crystal & symmetry & case & functional & remark & result \\
\hline
TaMo$_2$CrN$_2$ & P4mm, tetragonal & N-site S (next to 4 Cr, 1 Mo and 1 Ta), 1-in-8 replacement & r²SCAN+rVV10 & - & density of states within about 0.4 eV of the Fermi level 0.377 states/eV per atom; spin polarisation near the Fermi level 17.30 %; net spin moment of the cell 9.029 μB; largest spin moment on one atom 2.505 μB \\
MnRu$_2$Sb & Fm$\bar{3}$m, cubic & Mn-site Co, 1-in-8 replacement & r2SCAN & - & density of states within about 0.4 eV of the Fermi level 0.569 states/eV per atom; spin polarisation near the Fermi level 70.07 %; net spin moment of the cell 30.9 μB; largest spin moment on one atom 3.831 μB \\
Ta$_5$NbAs$_3$P$_3$ & P3m1, trigonal & neutral O in an interstitial position, calculated in a cell of 36 atoms & HSE06 & - & density of states within about 0.4 eV of the Fermi level 0.117 states/eV per atom \\
ytterbium orthovanadate & I4$_1$/amd, tetragonal & Yb-site Ti, 1-in-6 replacement & r2SCAN & 4f moments left out & density of states within about 0.4 eV of the Fermi level 0.042 states/eV per atom; spin polarisation near the Fermi level 53.96 %; net spin moment of the cell 1.001 μB; largest spin moment on one atom 0.742 μB \\
PtPd$_2$Au & C2/m, monoclinic & Au-site Li, 1-in-9 replacement & PBEsol & - & density of states within about 0.4 eV of the Fermi level 1.238 states/eV per atom \\
Ca2FeIrO6 & C2/m & In substituting for Ir, 1 in 4 & r2SCAN & not the ground state; doubtful & density of states within about 0.4 eV of the Fermi level 0.231 states/eV per atom; spin polarisation near the Fermi level 89.79 %; net spin moment of the cell 12 μB; largest spin moment on one atom 3.824 μB \\
Zr$_4$CuC$_2$ & Cmcm, orthorhombic & neutral Cu-on-Zr antisite (next to 3 C), calculated in a cell of 28 atoms & r²SCAN+SOC & - & density of states within about 0.4 eV of the Fermi level 0.605 states/eV per atom \\
rock-salt plutonium monobismuthide & - & Pu-site Y, 1-in-16 replacement & r2SCAN & - & density of states within about 0.4 eV of the Fermi level 1.223 states/eV per atom; spin polarisation near the Fermi level 93.47 %; net spin moment of the cell 75.17 μB; largest spin moment on one atom 5.163 μB \\
Y$_4$Rh$_3$Bi$_8$ & P$\bar{4}$m2, tetragonal & neutral Rh-on-Bi antisite (site 3 of 4), calculated in a cell of 30 atoms & PBEsol & - & density of states within about 0.4 eV of the Fermi level 0.707 states/eV per atom \\
Ba$_2$Pt$_5$Si & I4mm, tetragonal & Si-site As, 1-in-4 replacement & r²SCAN+SOC & - & density of states within about 0.4 eV of the Fermi level 0.326 states/eV per atom \\
Hf$_4$ZnN$_2$ & P2$_1$/m, monoclinic & neutral N interstitial, calculated in a cell of 28 atoms & HSE06 & - & density of states within about 0.4 eV of the Fermi level 0.213 states/eV per atom \\
Mg$_3$ZrIr$_4$ & P4/mmm, tetragonal & neutral Mg-on-Ir antisite, calculated in a cell of 32 atoms & HSE06 & - & density of states within about 0.4 eV of the Fermi level 0.240 states/eV per atom \\
C40 tantalum disilicide & P6$_4$22, hexagonal & Si-site Na, x_Na = 5.56% & HSE06 & - & density of states within about 0.4 eV of the Fermi level 0.228 states/eV per atom \\
Cd2SeTe & P4/nmm & - & rev-vdW-DF2 & - & density of states within about 0.4 eV of the Fermi level 0.379 states/eV per atom \\
ordered Zr$_2$Ni$_4$Al$_{0.5}$Ga$_{0.5}$Sb & C2/m, monoclinic & - & optPBE-vdW & - & density of states within about 0.4 eV of the Fermi level 0.577 states/eV per atom \\
Y2Cu7Al & P-4m2 & neutral Cu vacancy (site 2 of 5), 40-atom cell & r²SCAN+SOC & - & density of states within about 0.4 eV of the Fermi level 0.497 states/eV per atom \\
Y$_2$Ir$_4$GaGe$_3$ & P$\bar{4}$m2, tetragonal & - & HISS & - & density of states within about 0.4 eV of the Fermi level 0.405 states/eV per atom \\
Au$_2$Al & Pnma, orthorhombic & - & r2SCAN & - & density of states within about 0.4 eV of the Fermi level 0.211 states/eV per atom \\
NbWMo$_2$Te$_8$ & P$\bar{6}$m2, hexagonal & Te-site Se (site 1 of 4), 1-in-32 replacement & optB86b-vdW & doubtful: the cells may differ in a second way, such as a distortion that only some of them made, so their differences needn't come from the stated change & density of states within about 0.4 eV of the Fermi level 0.339 states/eV per atom \\
Ga$_2$Al$_3$N$_4$P & I$\bar{4}$m2, tetragonal & N-site C (next to 4 Al), 1-in-20 replacement & PBEsol & - & density of states within about 0.4 eV of the Fermi level 0.073 states/eV per atom \\
HfTa$_3$N$_6$ & P2$_1$/m, monoclinic & - & TASK & - & density of states within about 0.4 eV of the Fermi level 0.204 states/eV per atom \\
La$_2$Ir$_4$InAs$_3$ & P$\bar{4}$m2, tetragonal & neutral As interstitial, calculated in a cell of 30 atoms & optPBE-vdW & - & density of states within about 0.4 eV of the Fermi level 0.565 states/eV per atom \\
Hf$_2$GeSb & P6$_3$/mmc, hexagonal & Ge-site Sn, 1-in-8 replacement & HISS & - & density of states within about 0.4 eV of the Fermi level 0.362 states/eV per atom \\
Ta$_7$Mo & P2/m, monoclinic & Ta-site Ti (site 2 of 4), 1-in-28 replacement & PBEsol & - & density of states within about 0.4 eV of the Fermi level 1.224 states/eV per atom \\
ordered BaMg$_2$In$_{0.5}$Ga$_{1.5}$ & P$\bar{4}$m2, tetragonal & Mg-site Cd (site 2 of 3), 1-in-16 replacement & PBEsol & - & density of states within about 0.4 eV of the Fermi level 0.632 states/eV per atom \\
CaAu$_7$ & Fm$\bar{3}$m, cubic & neutral missing Au atom (next to 12 Au), calculated in a cell of 32 atoms & HSE06 & - & density of states within about 0.4 eV of the Fermi level 0.290 states/eV per atom \\
Sc$_4$RhPd$_3$ & P4/mmm, tetragonal & Pd-site Ag (next to 6 Pd and 8 Sc), 1-in-12 replacement & PBEsol & - & density of states within about 0.4 eV of the Fermi level 0.684 states/eV per atom \\
VNi$_3$Se$_4$ & P$\bar{4}$3m, cubic & neutral Ni-on-vanadium antisite, calculated in a cell of 32 atoms & r2SCAN & - & density of states within about 0.4 eV of the Fermi level 0.840 states/eV per atom \\
Ta$_2$MoAlN$_2$ & P4/nmm, tetragonal & - & HSE06 & - & density of states within about 0.4 eV of the Fermi level 0.234 states/eV per atom \\
BaSr$_2$Cu & R3m, rhombohedral & neutral missing Cu atom, calculated in a cell of 28 atoms & r²SCAN+rVV10 & - & density of states within about 0.4 eV of the Fermi level 1.027 states/eV per atom \\
TiCu$_2$ & P6/mmm, hexagonal & Ti-site Mg, 1-in-9 replacement & LDA & - & density of states within about 0.4 eV of the Fermi level 0.693 states/eV per atom \\
Mn2Co2SiGe & Pmn21 & - & GAM & doubtful: the average over energy may be far from the value at the Fermi level itself, and can even change the other way & density of states within about 0.4 eV of the Fermi level 0.477 states/eV per atom \\